We ran RPBE//rev-vdW-DF2 on CH3CHO adsorbed on Pt(111) (remark: the same calculation in rev-vdW-DF2 missed its lab check) and found that its energy of adsorption (negative = exothermic) is 0.46 eV and its reaction energy to form it from the gases CH$_{4}$, H$_{2}$O and H$_{2}$ is 3.17 eV.